Simulation summary

Calculations on the oxygen vacancy (V_O) in Rb2MoO2F4 in Ama2, #40 (at the defect's most favorable μ limit) with r2SCAN with HSE06 band edges (remark: further charges may be stable) yield a formation energy ΔE_f with the Fermi level at the center of the bandgap of 0.07 eV.
With r2SCAN meta-GGA, we obtain for a Cu3Au-type TiIr3(110) slab (half a layer of Ir termination above TiIr) a γ_surf of 3.0 J m-2.